Simulation summary

DFT-r2SCAN run on IrK2O2 (I4/mmm, tetragonal) finished: E_form = -1.0 eV/atom
DFT-PBE run on BeAl3B5 (P-62m) finished: E_form = 0.0 eV/atom
DFT-r2SCAN run on BiZnSrF (P4/nmm, tetragonal) finished: E_form = -1.9 eV/atom
DFT-r2SCAN run on Ta2ThZnO8 (P2, monoclinic) finished: E_form = -3.1 eV/atom
DFT-r2SCAN run on Co2Ta3 (P4/mbm, tetragonal) finished: E_form = 0.0 eV/atom
DFT-PBE run on ZnCsSbTe (P4/nmm, tetragonal) finished: E_form = -0.4 eV/atom
r2SCAN+rVV10 run on CdPbAg2S4 (Pc, monoclinic) finished: E_form = -0.3 eV/atom
r2SCAN+U run on FeMnO3 (Ibca, orthorhombic) finished: E_form = -1.8 eV/atom
HSEsol run on TiCu4S4 (I-42m, tetragonal) finished: E_form = -0.8 eV/atom
DFT-r2SCAN run on Ta2MgS4 (Pnnm, orthorhombic) finished: E_form = -1.4 eV/atom
r2SCAN+U run on CaFeVO4 (Pnma) finished: E_form = -2.5 eV/atom
DFT-r2SCAN run on Ir3LaSi2 (Imma, orthorhombic) finished: E_form = -1.0 eV/atom
DFT-r2SCAN run on CaWMoO7 (P-1) finished: E_form = -2.5 eV/atom
DFT-PBE run on Pb3I5Br (P-1, triclinic) finished: E_form = -0.7 eV/atom
r2SCAN+D4 run on CuScS2 (P3m1) finished: E_form = -1.5 eV/atom
r2SCAN+rVV10 run on Cs4CoH6 (Im-3m) finished: E_form = -0.2 eV/atom